Task: estimate the r²SCAN result for tetragonal La4Ga2N (space group I4/mmm).
Answer: nearest neighbours (La–N) 2.50 Å and nearest neighbours (La–Ga) 3.08 Å